## amorphous Ga-Zn mixed oxide with a molar Ga-to-Zn ratio of 1:2, H atom (neighbours Ga at 1.68 Å (which has 3 O), Zn at 1.75 Å (3 O); nearest O at 2.79 and 2.98 Å) at an O vacancy holding one H (charge +1; as H on metal; the missing O was bonded to 1 Ga and 2 Zn; nearest metals Ga at 1.8 Å, Zn at 1.9 Å, Zn at 2.6 Å, Zn at 3.4 Å and Ga at 3.4 Å)
LAK on r2SCAN geometries results
remark: such values missed their lab check, which had only other elements; a learned potential made the glass
quadrupole coupling C_Q of ²H: 0.072 MHz
field-gradient asymmetry η: 0.27

## amorphous In-Ga-Zn-O (In:Ga:Zn = 3:2:1), H atom (neighbours Ga at 1.57 Å (which has 3 O), Ga at 2.02 Å (4 O); nearest O at 2.36 and 2.63 Å) at an O vacancy holding one H (charge +1; as H on metal; the missing O was bonded to 1 In and 2 Ga; nearest metals Ga at 1.7 Å, Ga at 2.1 Å, In at 2.5 Å, Ga at 3.0 Å and Zn at 3.6 Å)
HSE06 on r2SCAN geometries results
remark: such values missed their lab check, which had only other elements; a learned potential made the glass
quadrupole coupling C_Q of ²H: 0.089 MHz
field-gradient asymmetry η: 0.11

## amorphous InGaZnO4, H atom (neighbours In at 1.80 Å (which has 4 O), In at 2.17 Å (5 O); nearest O at 2.48 and 2.69 Å) at interstitial H (charge -1; as H on metal; nearest metals In at 1.8 Å, In at 2.2 Å, Zn at 2.4 Å, Ga at 3.1 Å and Ga at 3.3 Å)
DFT-r2SCAN results
remark: such values missed their lab check, which had only other elements; a learned potential made the glass; usually not the lowest form at this charge; includes a lasting rearrangement of the glass
quadrupole coupling C_Q of ²H: 0.056 MHz
field-gradient asymmetry η: 0.09

## amorphous In-Ga mixed oxide with a molar In-to-Ga ratio of 1:2, H atom (neighbours In at 1.85 Å (which has 5 O), In at 1.97 Å (6 O); nearest O at 2.45 and 2.48 Å) at interstitial H (charge -1; as H on metal; nearest metals In at 1.8 Å, In at 2.0 Å, Ga at 2.7 Å, Ga at 2.9 Å and Ga at 3.0 Å)
LAK on r2SCAN geometries results
remark: such values missed their lab check, which had only other elements; a learned potential made the glass; usually not the lowest form at this charge
quadrupole coupling C_Q of ²H: 0.045 MHz
field-gradient asymmetry η: 0.56

## amorphous In-Zn mixed oxide with a molar In-to-Zn ratio of 1:1, H atom (neighbours Zn at 1.86 Å (which has 3 O), In at 1.91 Å (4 O), Zn at 1.98 Å (3 O); nearest O at 2.81 and 2.83 Å) at an O vacancy holding one H (charge +1; as H on metal; the missing O was bonded to 1 In and 3 Zn; nearest metals In at 1.8 Å, Zn at 2.1 Å, Zn at 2.3 Å, Zn at 3.1 Å and Zn at 3.3 Å)
LAK on r2SCAN geometries results
remark: such values missed their lab check, which had only other elements; a learned potential made the glass; includes a lasting rearrangement of the glass; the sign means little, as η is near 1
quadrupole coupling C_Q of ²H: -0.031 MHz
field-gradient asymmetry η: 0.91

## amorphous Ga-Zn mixed oxide with a molar Ga-to-Zn ratio of 5:1, H atom (neighbours Ga at 1.59 Å (which has 3 O), Ga at 1.78 Å (4 O); nearest O at 2.31 and 2.48 Å) at an O vacancy holding two H (charge 0; as two H on metals; the missing O was bonded to 3 Ga; nearest metals Ga at 1.7 Å, Ga at 1.9 Å, Ga at 2.0 Å, Ga at 3.2 Å and Zn at 3.2 Å)
DFT-r2SCAN results
remark: such values missed their lab check, which had only other elements; a learned potential made the glass; includes a lasting rearrangement of the glass
quadrupole coupling C_Q of ²H: 0.102 MHz
field-gradient asymmetry η: 0.12

## amorphous In-Ga-Zn-O (In:Ga:Zn = 1:1:2), H atom (neighbours Zn at 1.60 Å (which has 3 O), Zn at 1.75 Å (4 O); nearest O at 2.58 and 2.63 Å) at an O vacancy holding one H (charge -1; as H on metal; the missing O was bonded to 1 Ga and 2 Zn; nearest metals Zn at 1.6 Å, Ga at 1.7 Å, Zn at 2.1 Å, Zn at 3.2 Å and Ga at 3.3 Å)
DFT-r2SCAN results
remark: such values missed their lab check, which had only other elements; a learned potential made the glass; it may ionize in a larger cell; metals trap two of the electrons, and in HSE06 such forms are almost never as stable as charge +1
quadrupole coupling C_Q of ²H: 0.077 MHz
field-gradient asymmetry η: 0.21

## amorphous In-Ga-Zn-O (In:Ga:Zn = 2:1:3), H atom (neighbours In at 1.74 Å (which has 5 O); nearest O at 2.46 and 2.51 Å) at an O vacancy holding one H (charge -1; as H on metal; the missing O was bonded to 1 In, 1 Ga and 1 Zn; nearest metals Zn at 1.7 Å, Ga at 1.7 Å, In at 2.3 Å, In at 2.8 Å and Zn at 3.2 Å)
DFT-r2SCAN results
remark: such values missed their lab check, which had only other elements; a learned potential made the glass; it may ionize in a larger cell; metals trap two of the electrons, and in HSE06 such forms are almost never as stable as charge +1
quadrupole coupling C_Q of ²H: 0.062 MHz
field-gradient asymmetry η: 0.07

## amorphous In-Ga mixed oxide with a molar In-to-Ga ratio of 3:1, H atom (of a hydroxyl; nearest O at 0.975 and 2.14 Å; its O has In at 2.15 Å (which has 5 O), In at 2.34 Å (6 O), In at 2.37 Å (6 O)) at interstitial H (charge -1; as a hydroxyl; nearest metals In at 2.5 Å, In at 2.5 Å, In at 2.8 Å, In at 3.0 Å and In at 3.3 Å)
DFT-r2SCAN results
remark: such values missed their lab check, which had only other elements; a learned potential made the glass; it may ionize in a larger cell; metals trap two of the electrons, and in HSE06 such forms are almost never as stable as charge +1; includes a lasting rearrangement of the glass
quadrupole coupling C_Q of ²H: 0.272 MHz
field-gradient asymmetry η: 0.01

## amorphous In-Zn mixed oxide with a molar In-to-Zn ratio of 2:1, H atom (neighbours Zn at 1.65 Å (which has 4 O); nearest O at 2.48 and 2.65 Å; H at 1.49 Å) at two interstitial H from a split H2 (charge 0; as one H on metal and a hydroxyl; the metals nearest to either H are Zn at 1.6 Å, Zn at 2.4 Å, In at 2.5 Å, Zn at 2.6 Å and In at 2.7 Å)
LAK on r2SCAN geometries results
remark: such values missed their lab check, which had only other elements; a learned potential made the glass
quadrupole coupling C_Q of ²H: 0.044 MHz
field-gradient asymmetry η: 0.31

## amorphous In-Ga-Zn-O (In:Ga:Zn = 1:3:2), H atom (of a hydroxyl; nearest O at 0.971 and 2.06 Å; its O has Ga at 1.88 Å (which has 5 O), Zn at 2.10 Å (5 O)) at an O vacancy holding two H (charge +2; as one H on metal and a hydroxyl; the missing O was bonded to 1 Ga and 3 Zn; nearest metals Zn at 1.8 Å, Zn at 1.9 Å, Ga at 2.2 Å, Zn at 2.9 Å and Ga at 3.3 Å)
HSE06 on r2SCAN geometries results
remark: such values missed their lab check, which had only other elements; a learned potential made the glass
quadrupole coupling C_Q of ²H: 0.279 MHz
field-gradient asymmetry η: 0.07

## amorphous Ga-Zn mixed oxide with a molar Ga-to-Zn ratio of 1:5, H atom (of a hydroxyl; nearest O at 0.969 and 2.77 Å; its O has Ga at 1.93 Å (which has 4 O), Zn at 2.07 Å (4 O), Zn at 2.31 Å (5 O)) at interstitial H (charge +1; as a hydroxyl; nearest metals Ga at 2.5 Å, Zn at 2.6 Å, Zn at 2.9 Å, Zn at 2.9 Å and Zn at 3.0 Å)
LAK on r2SCAN geometries results
remark: such values missed their lab check, which had only other elements; a learned potential made the glass
quadrupole coupling C_Q of ²H: 0.294 MHz
field-gradient asymmetry η: 0.04

## amorphous Ga-Zn mixed oxide with a molar Ga-to-Zn ratio of 1:1, H atom (neighbours Ga at 1.54 Å (which has 3 O); nearest O at 2.87 and 2.88 Å) at an O vacancy holding two H (charge 0; as two H on metals; the missing O was bonded to 2 Ga and 1 Zn; nearest metals Ga at 1.7 Å, Ga at 2.9 Å, Ga at 3.1 Å, Zn at 3.6 Å and Ga at 3.7 Å)
HSE06 on r2SCAN geometries results
remark: such values missed their lab check, which had only other elements; a learned potential made the glass; includes a lasting rearrangement of the glass
quadrupole coupling C_Q of ²H: 0.081 MHz
field-gradient asymmetry η: 0.04

## amorphous In-Ga-Zn-O (In:Ga:Zn = 4:1:1), H atom (neighbours In at 1.85 Å (which has 5 O), In at 1.97 Å (5 O); nearest O at 2.46 and 2.50 Å) at an O vacancy with one H 3.7 Å away (charge -1; as H on metal; the missing O was bonded to 4 In; the metals nearest to the vacant site are Ga at 1.7 Å, In at 1.7 Å, In at 1.8 Å, In at 3.2 Å and Zn at 3.6 Å)
DFT-r2SCAN results
remark: such values missed their lab check, which had only other elements; a learned potential made the glass; it may ionize in a larger cell; metals trap two of the electrons, and in HSE06 such forms are almost never as stable as charge +1
quadrupole coupling C_Q of ²H: 0.061 MHz
field-gradient asymmetry η: 0.05

## amorphous In-Zn mixed oxide with a molar In-to-Zn ratio of 1:3, H atom (of a hydroxyl; nearest O at 0.979 and 1.96 Å; its O has Zn at 2.06 Å (which has 4 O), Zn at 2.07 Å (4 O), In at 2.18 Å (6 O)) at interstitial H (charge +1; as a hydroxyl; nearest metals Zn at 2.3 Å, Zn at 2.5 Å, Zn at 2.5 Å, Zn at 2.5 Å and In at 2.6 Å)
LAK on r2SCAN geometries results
remark: such values missed their lab check, which had only other elements; a learned potential made the glass
quadrupole coupling C_Q of ²H: 0.250 MHz
field-gradient asymmetry η: 0.06

## amorphous In-Ga-Zn-O (In:Ga:Zn = 1:1:4), H atom (neighbours Zn at 1.86 Å (which has 3 O), Zn at 1.90 Å (4 O), In at 1.90 Å (4 O); nearest O at 2.46 and 2.65 Å) at an O vacancy holding one H (charge +1; as H on metal; the missing O was bonded to 2 In and 2 Zn; nearest metals In at 1.9 Å, Zn at 2.0 Å, Zn at 2.2 Å, In at 3.0 Å and Ga at 3.0 Å)
HSE06 on r2SCAN geometries results
remark: such values missed their lab check, which had only other elements; a learned potential made the glass; the sign means little, as η is near 1
quadrupole coupling C_Q of ²H: 0.041 MHz
field-gradient asymmetry η: 0.98